{"compound": "ordered In₀.₅Ga₀.₅Sb", "space_group": "P3m1, trigonal", "system": "+2% (0001) biaxial strain", "method": "PBE+D3", "volume [Å³/atom]": 33}